First-principles data

## ordered LiCd0.5Zn0.5F3 [R3, rhombohedral], -1.5% isotropic strain within the (11-20) plane
GGA-PBEsol results
remark: doubtful
harmonic mean of the directional hole effective masses: 4.095 m0

## ordered ZnSn0.5Ge0.5O3 [R3, rhombohedral]
GGA-PBE results
harmonic mean of the directional hole effective masses: 2.207 m0

## C3Si2Ti [P63mc, hexagonal]
GLLB-SC results
harmonic mean of the directional hole effective masses: 0.758 m0

## ordered ZnS0.75Te0.25 [Cm, monoclinic], P = 4 GPa
PBE+D3(BJ) results
remark: doubtful
harmonic mean of the directional hole effective masses: 0.341 m0

## In2GaYN4 [Pm]
GGA-PBEsol results
harmonic mean of the directional hole effective masses: 1.923 m0

## ordered InTe0.25Se0.25S0.5 [Pm, monoclinic]
DFT-LDA results
harmonic mean of the directional hole effective masses: 0.345 m0

## Rb4Si2GeCS2 [Cm]
PBE+D3 results
remark: doubtful
harmonic mean of the directional hole effective masses: 1.893 m0

## lead aluminum niobium oxide Pb2AlNbO6 [Pmm2, orthorhombic], +0.75% isotropic strain within the (001) plane
DFT-LDA results
harmonic mean of the directional hole effective masses: 0.444 m0
elastic strain energy: 1.263 meV atom⁻¹
mean in-plane stress σ∥ (positive = tensile): 2.489 GPa

## lead magnesium iodide PbMg2I6 [R3m, rhombohedral], -2.4% strain applied along the [0001] axis
PBE+D3(BJ) results
harmonic mean of the directional hole effective masses: 1.082 m0
elastic strain energy: 1.397 meV atom⁻¹
axial stress under uniaxial loading (tensile positive): -0.530 GPa

## SrCu2TiSe4 [Ama2]
GGA-PBE results
harmonic mean of the directional hole effective masses: 0.685 m0

## ordered In0.25Ga0.25Al0.5P [Cm, monoclinic], -3% isotropic strain within the (001) plane
GGA-PBEsol results
harmonic mean of the directional hole effective masses: 0.285 m0
elastic strain energy: 17.85 meV atom⁻¹
mean in-plane stress σ∥ (positive = tensile): -4.487 GPa

## Sn2Ge2SeS2Te [Pm], -1.6% uniaxial strain along [001]
DFT-LDA results
remark: doubtful: the k-points may have missed a band edge, or a crossing of bands
harmonic mean of the directional hole effective masses: 0.512 m0